Calculated properties

1. Ga2VO4 [Imma]: r²SCAN+U+rVV10 largest atomic magnetic moment 2.14 Bohr magnetons, saturation magnetization 0.00 T, absolute spin polarisation at the Fermi level 0.00 %, ferromagnetic stabilization energy relative to the lowest competing magnetic order -123 meV per magnetic atom
2. half-Heusler ScPdBi: the RPA on a second structure type (on r²SCAN's orbitals) RPA relative energy of the PbFCl-type structure 125 meV/atom
3. HP-bismuth oxide: hybrid DFT (HSE06) computed smallest direct gap 2.73 eV, crystallographic density Dx 9.48 g/cm³, decomposition energy ΔEd (compound minus competing phases) 51 meV/atom; vs measured: Bi2O3 (phase not stated): density = 9.044 g/cm³ (from fused basic nitrate); Bi2O3 (β, tetragonal, P-421c): band gap = 2.58 eV
4. Sb2C4O5F12 [C2/c]: r²SCAN+D4 crystallographic density Dx 3.10 g/cm³, decomposition energy ΔEd (compound minus competing phases) 176 meV/atom
5. SrCo2Ge2 [I4/mmm, #139]: DFT (r2SCAN) computed band gap 0.00 eV
6. (113) CePd2Al2 surface [P4/nmm, #129]: DFT (r2SCAN) surface energy 1.34 J/m2
7. Gd3Cu3Sb4 [I-43d]: r²SCAN, by a search for non-collinear orders total magnetization from a noncollinear calculation 0.00 μB per formula unit
8. (100) B1 sodium hydride surface: r²SCAN+rVV10 E_vac − E_VBM 4.42 eV
9. (10-12) CrOs3 surface [P6_3/mmc, #194]: DFT (r2SCAN) surface energy 3.31 J/m2
10. (01-12) NbVF6 surface [R-3, #148]: r²SCAN+rVV10 surface energy 0.58 J/m2
11. P2Cl4 (diphosphorus tetrachloride) [P2_1/c, #14]: rev-vdW-DF2 formation energy per atom -0.69 eV atom⁻¹
12. (10-10) Hf5CuSn3 surface [P6_3/mcm, #193]: DFT (PBEsol) surface energy 1.57 J/m2